First-principles data

Formula, Symmetry, Theory, Formation energy per atom [eV per atom], measured
C2 O6 Ti1, "P21/c, #14", r²SCAN, -2.0, -
Cr2 O8 Sb1 Sc1, "Cm, #8", r2SCAN+U, -2.1, -
S1 Sc2 Se2, "C2/m, #12", HSE06, -2.0, -
Ru1 Si2, "Cmce, #64", GGA-PBEsol, -0.6, Ru1 Si2 (phase not stated): formation enthalpy = -16 kcal/mol (298 K)
Ag2 Be1 S4 Sn1, "I-4, #82", r2SCAN+rVV10, -0.5, -
orthorhombic inverse perovskite Sr3SiO, -, PBE0, -1.4, -
Ge1 Sb4 Sn1 Zn2, "I-4, #82", r²SCAN, -0.1, -
Hg1 Mg1 Se4 Zn2, "I-42m, #121", r2SCAN+rVV10, -0.8, -